First-principles data

According to MS2, ClLiO4 [I-42m] (remark: doubtful) has a hole mass (harmonic mean over directions) of 4.275 m_e. At the OFR2 level, O4TaY [Cmc2_1] (remark: doubtful) shows a hole mass (harmonic mean over directions) of 2.188 m_e. At the r2SCAN meta-GGA level, Sr4S3Se [Pm-3m] shows a hole mass (harmonic mean over directions) of 0.527 m_e. According to rVV10, BiBr2S2Sb [P-1] has a hole mass (harmonic mean over directions) of 0.906 m_e, a shear modulus (Hill average) of 11.83 GPa, a Young's modulus (Hill average) of 30.64 GPa, a highest zone-centre vibration of the computed cell of 292.8 cm⁻¹, an energy of mixing from SbSBr and BiSBr in the C2/m structure of -6.459 meV/atom and a Poisson's ratio (Hill average) of 0.295. According to r2SCAN+D3(BJ), Br5ClCs2InNa [I4mm] (remark: doubtful) has a hole mass (harmonic mean over directions) of 1.240 m_e. According to GLLB-SC, Si5Sn [Cmc2_1] has a hole mass (harmonic mean over directions) of 0.308 m_e. At the r2SCAN+D3(BJ)-ATM level, CsVOBr2Cl2 [C2] (remark: doubtful) shows a hole mass (harmonic mean over directions) of 2.607 m_e. At the DFT-LDA level, BrCa4ClH6 [C2/m] shows a hole mass (harmonic mean over directions) of 0.197 m_e. According to r2SCAN meta-GGA, CdPbSeTe [P3m1] has a hole mass (harmonic mean over directions) of 0.668 m_e. At the DFT (PBEsol) level, In3NbO4 [Imm2] shows a hole mass (harmonic mean over directions) of 0.676 m_e, a shear modulus (Hill average) of 15.06 GPa, a Young's modulus (Hill average) of 37.86 GPa, a Poisson's ratio (Hill average) of 0.257 and a longitudinal speed of sound in a polycrystal of 2.863 km/s. According to r2SCAN meta-GGA, Cd4MgSTe4 [R3m] has a hole mass (harmonic mean over directions) of 0.296 m_e. At the r2SCAN meta-GGA level, ScAlSe2O6F2 [Pm] (remark: doubtful) shows a hole mass (harmonic mean over directions) of 2.137 m_e. According to r2SCAN+SOC, InN4ScY2 [Pmmm] has a hole mass (harmonic mean over directions) of 0.425 m_e. According to DFT (PBEsol), Au2K2SSe3 [Amm2] has a hole mass (harmonic mean over directions) of 1.625 m_e, a shear modulus (Hill average) of 11.51 GPa, a Young's modulus (Hill average) of 29.83 GPa, a highest zone-centre vibration of the computed cell of 308.1 cm⁻¹, an energy of mixing from KAuSe2 and KAuS2 in the P4/mbm structure of 3.346 meV/atom and a Poisson's ratio (Hill average) of 0.296. According to r2SCAN meta-GGA, Al2AsGaInSb3 [Cm] has a hole mass (harmonic mean over directions) of 0.149 m_e. At the DFT-LDA level, SeAsPO6F2 [P3] shows a hole mass (harmonic mean over directions) of 3.028 m_e. According to DFT (PBEsol), BaCaMo2O8 [I-4] (remark: doubtful) has a hole mass (harmonic mean over directions) of 2.458 m_e. According to r2SCAN meta-GGA, Sr2PtH4 [I4/mmm] has a hole mass (harmonic mean over directions) of 0.519 m_e. According to DFT (PBEsol), Al3O7P [R3m] has a hole mass (harmonic mean over directions) of 2.776 m_e, a shear modulus (Hill average) of 88.10 GPa, a Young's modulus (Hill average) of 226.8 GPa, an elastic constant C11 of 285.0 GPa and an elastic constant C12 of 114.1 GPa. At the DFT-LDA level, Cl6PoRb2 [Fm-3m] shows a hole mass (harmonic mean over directions) of 1.566 m_e, a shear modulus (Hill average) of 9.97 GPa, a Young's modulus (Hill average) of 26.26 GPa, an elastic constant C11 of 33.76 GPa and an elastic constant C12 of 19.02 GPa. At the r2SCAN meta-GGA level, CaO8S2Sr [P-3m1] (remark: doubtful) shows a hole mass (harmonic mean over directions) of 2.817 m_e. According to DFT (PBEsol), Y2Ga2AlBAs6 [C2] (remark: doubtful) has a hole mass (harmonic mean over directions) of 1.437 m_e. According to r2SCAN+rVV10, InGeO3 [P-31m] has a hole mass (harmonic mean over directions) of 0.842 m_e. According to HISS, Ag3AsS2Te2 [C2] (remark: doubtful) has a hole mass (harmonic mean over directions) of 0.317 m_e. At the EV93 level, F4GeMg [Amm2] shows a hole mass (harmonic mean over directions) of 2.225 m_e. At the HLE17 level, At3CaNa [P6_3/mmc] shows a hole mass (harmonic mean over directions) of 1.157 m_e. At the TASK level, AuGaSSe [C2] shows a hole mass (harmonic mean over directions) of 0.617 m_e. At the TASK level, Al2Ga3InP6 [Cm] shows a hole mass (harmonic mean over directions) of 0.314 m_e. At the AK13 level, Al2As4Ga3Sb [Cm] shows a hole mass (harmonic mean over directions) of 0.244 m_e. At the DFT (PBEsol) level, Pb6S2Se5Zn [R3m] shows a hole mass (harmonic mean over directions) of 0.654 m_e. According to r2SCAN meta-GGA, AgO2Y [P2/m] has a hole mass (harmonic mean over directions) of 1.588 m_e. At the DFT (PBEsol) level, Br4Ca2I2KNa [Amm2] (remark: doubtful) shows a hole mass (harmonic mean over directions) of 1.033 m_e.